Calculated properties

[PBEsol] RbMoTeO6 [P312], (11-20) surface, 5.3 Å film (remark: doubtful: the cell's symmetry or starting geometry may have kept it from a lower structure): DOS within ~0.2 eV of EF = 0.035 states/eV per atom
[HSE06] Li14MnCuO9 [P3], neutral Li vacancy (site 3 of 6), 25-atom cell: DOS within ~0.4 eV of EF = 0.055 states/eV per atom, near-EF spin polarization = 63.63 %, net spin magnetization integrated over the cell = 3 μB, maximum spin magnetic moment on a single atom = 2.569 μB
[r2SCAN+rVV10] CoCl3 (cobalt(III) chloride) [#12], 2D sheet, N = 3 layers: ionization potential (IP) = 7.12 eV
[vdW-DF] GaIn3Sb2PAs [#6]: calculated electronic band gap = 0.00 eV
[SCAN+rVV10] Cd3HgSSe3 [#38]: volume per atom = 27.6 Å^3/atom
[r2SCAN] Ca4Cu3Al [Pmm2], neutral Al vacancy, 32-atom cell: maximum displacement of a host atom from its unrelaxed position = 0.218 Å
[r2SCAN+rVV10] Mn2B (dimanganese boride) [#70], (010) slab, film thickness 7.1 Å (remark: doubtful: it includes the strain energy of another functional's geometry): surface energy γ = 4.10 J/m^2
[r2SCAN] LiZn2AlO4 [I-42m], neutral Zn vacancy, 40-atom cell: net spin magnetization integrated over the cell = 2 μB, maximum spin magnetic moment on a single atom = 0.320 μB
[r2SCAN] MgHfZn intermetallic [#129], (100) slab, film thickness 8.0 Å: surface energy γ = 1.47 J/m^2
[PBEsol+DMFT] Ti8Ta intermetallic [#139], (110) slab, film thickness 6.1 Å: largest screened d-shell local moment in the paramagnetic phase = 0.384 μB, largest instantaneous d-electron local moment = 1.734 μB, quasiparticle mass renormalisation = 1.307
[rVV10] TiNb2Ru4Al [R-3m]: DOS within ~0.4 eV of EF = 0.583 states/eV per atom
[HSE06] Sn3Ge2Si7 [#156], gallium atom occupying a tin lattice site (site 3 of 3), 1/9 substitution (remark: doubtful: it includes the strain energy of another functional's geometry): energy of substitution = 0.10 eV
[r2SCAN] ZnCuAl4O8 [F-43m]: formation energy = -2.75 eV/atom
[r2SCAN+D3(BJ)-ATM] HfZr3Pt4Ga2Bi2 [#5]: formation energy = -0.98 eV/atom
[HSE06] Co3Ga2Al2 [R-3m], (0001) surface, 6.4 Å film (remark: doubtful: it includes the strain energy of another functional's geometry): surface energy γ = 1.53 J/m^2
[HSE06] Ag3Cu [P4/mmm], (110) surface, 6.0 Å film: calculated electronic band gap = 0.00 eV